DFT results

r²SCAN with HSE06 band edges gives an O self-interstitial in triclinic Ge2MgO5 in #2 (defect formation energy minimized over growth conditions) an energy of formation for net charge +2 with the electron chemical potential at the VBM of 1.95 eV, an energy of formation for net charge +1 with the electron chemical potential at the VBM of 2.68 eV, an energy of formation for net charge 0 with the electron chemical potential at the VBM of 3.76 eV, an energy of formation for net charge -1 with the electron chemical potential at the VBM of 6.53 eV and an energy of formation for net charge -2 with the electron chemical potential at the VBM of 9.83 eV.
r²SCAN gives a (110)-oriented surface of tetragonal F6Li2Sn in #136 (outermost layer F (out of 3 F), subsurface 2 F (out of 3 F) and Li4Sn2F6, from the bulk band edges) an ionization potential (IP) of 10.8 eV.